We ran SCAN on MoNb3S7Se (P3m1, trigonal) (remark: doubtful: it includes the strain energy of another functional's geometry) and found that its heat of formation is -1.12 eV/atom.